DFT results

When Sb replacing Si at the (112)[11̄0] STGB in C11b WSi₂ (solute on the most highly compressed Si site, 0.82 nm² of boundary per solute atom) is calculated with DFT-r2SCAN (remark: not checked against measurements), the impurity segregation energy with respect to a substitutional lattice site in bulk WSi₂ (negative if bound) is 0.27 eV.